Calculated properties

formula & symmetry & functional & mean Bader basin volume (Zr) [Å³] & mean Bader basin volume (V) [Å³] & mean Bader basin volume (Rh) [Å³] \\
\hline
Zr$_2$VRh & P4/mmm & DFT (r2SCAN) & 15.6 & 18.8 & 23.2 \\